Simulation summary

| compound | symmetry | case | theory | remark | result |
|---|---|---|---|---|---|
| D019 Fe3Ga | - | substitutional Pt on the Fe site, 8.33% Pt-doped | HSE06 | - | density of states within about 0.4 eV of the Fermi energy 0.356 states/eV per atom; near-E_F spin polarization -30.19 %; total spin magnetic moment of the cell 32.24 Bohr magnetons; maximum atom-resolved spin moment 3.191 Bohr magnetons |
| TmNi4Au | F-43m | substitutional Cd on the Au site, 1 out of 4 | HSE06 | doubtful: the cells may be in different spin or electronic states, so their differences needn't come from the stated change | density of states within about 0.4 eV of the Fermi energy 0.660 states/eV per atom; near-E_F spin polarization -75.17 %; total spin magnetic moment of the cell 13.29 Bohr magnetons; maximum atom-resolved spin moment 1.494 Bohr magnetons |
| La3Pt9ZnB2 | P-3m1 | - | r²SCAN+SOC | - | density of states within about 0.4 eV of the Fermi energy 0.228 states/eV per atom |
| TiNiAl5 | R3m | - | optB86b-vdW | - | density of states within about 0.4 eV of the Fermi energy 0.537 states/eV per atom |
| AuAg8In3 | P3m1 | substitutional Cd on the Ag site (site 7 of 8), 1 out of 32 | HSE06 | doubtful | density of states within about 0.4 eV of the Fermi energy 0.202 states/eV per atom |
| La2Ni2Au | Cmmm | substitutional Ba on the La site, 8.33% Ba-doped | r²SCAN | - | density of states within about 0.4 eV of the Fermi energy 0.740 states/eV per atom |
| Cr2Nb2C3Si | P3m1 | substitutional Sn on the Si site (12-fold site), 25% Sn-doped | HSE06 | - | density of states within about 0.4 eV of the Fermi energy 0.273 states/eV per atom; near-E_F spin polarization 14.66 %; total spin magnetic moment of the cell 19.52 Bohr magnetons; maximum atom-resolved spin moment 2.586 Bohr magnetons |
| ZrNi2Si2 | I4/mmm | - | BEEF-vdW | - | density of states within about 0.4 eV of the Fermi energy 0.614 states/eV per atom |
| LaPdGaAl | R3m | substitutional Ge on the Ga site, 1 out of 8 | PBEsol | - | density of states within about 0.4 eV of the Fermi energy 0.638 states/eV per atom |
| beta-W | - | substitutional La atom (14-fold site), 1 out of 32 | HSE06 | - | density of states within about 0.4 eV of the Fermi energy 0.381 states/eV per atom |
| Rh2PdAl3 | P4/mmm | - | MVS | - | density of states within about 0.4 eV of the Fermi energy 0.331 states/eV per atom |
| L12 TiPt3 | - | substitutional Ru on the Ti site, 1 out of 8 | HSE06 | doubtful | density of states within about 0.4 eV of the Fermi energy 0.275 states/eV per atom |
| TaWNb2Co6Al6 | I4mm | - | PBEsol | - | density of states within about 0.4 eV of the Fermi energy 0.875 states/eV per atom; near-E_F spin polarization 0.14 %; maximum atom-resolved spin moment 0.393 Bohr magnetons; mixing enthalpy with respect to P4mm TaNbCo3Al3 and P4mm WNbCo3Al3 0.013 meV per atom |
| GeSi12C | R3m | - | HISS | - | density of states within about 0.4 eV of the Fermi energy 0.014 states/eV per atom |
| MoPt2SiGe2 | Pmc21 | - | rVV10 | - | density of states within about 0.4 eV of the Fermi energy 0.251 states/eV per atom |
| Fe11Si5 | Pm-3m | substitutional Au on the Si site (site 2 of 3), 1 out of 10 | HSE06 | - | density of states within about 0.4 eV of the Fermi energy 0.342 states/eV per atom; near-E_F spin polarization -31.56 %; total spin magnetic moment of the cell 57.19 Bohr magnetons; maximum atom-resolved spin moment 3.116 Bohr magnetons |
| Y2AgNi3Ge4 | C222 | Al substituting for Ge (site 2 of 3), 1 in 12 | HSE06 | - | density of states within about 0.4 eV of the Fermi energy 0.341 states/eV per atom |
| Ag3Cu2 | P4mm | substitutional Pt on the Cu site (site 4 of 4), 1 out of 16 | PBEsol | - | density of states within about 0.4 eV of the Fermi energy 0.292 states/eV per atom |
| Ag5Cu4 | P31m | - | HSE06 | - | density of states within about 0.4 eV of the Fermi energy 0.254 states/eV per atom |
| ZrWN | P4/nmm | neutral N interstitial, 24-atom simulation cell | HSE06 | - | density of states within about 0.4 eV of the Fermi energy 0.500 states/eV per atom |
| Ta2VFe3 | R-3m | - | r²SCAN+rVV10 | doubtful | density of states within about 0.4 eV of the Fermi energy 0.816 states/eV per atom; near-E_F spin polarization 15.23 %; maximum atom-resolved spin moment 2.269 Bohr magnetons |
| TiNi4Cu | F-43m | - | optB86b-vdW | - | density of states within about 0.4 eV of the Fermi energy 0.742 states/eV per atom |
| Ni2CuAl | I-4m2 | substitutional Co on the Ni site (site 1 of 2), 1 out of 16 | r²SCAN | - | density of states within about 0.4 eV of the Fermi energy 0.651 states/eV per atom; near-E_F spin polarization -12.79 %; total spin magnetic moment of the cell 2.62 Bohr magnetons; maximum atom-resolved spin moment 1.657 Bohr magnetons |
| Fe2CoGaC | P2/m | substitutional Zn on the Ga site, 1 out of 6 | optPBE-vdW | - | density of states within about 0.4 eV of the Fermi energy 1.000 states/eV per atom; near-E_F spin polarization -34.37 %; total spin magnetic moment of the cell 13.81 Bohr magnetons; maximum atom-resolved spin moment 1.252 Bohr magnetons |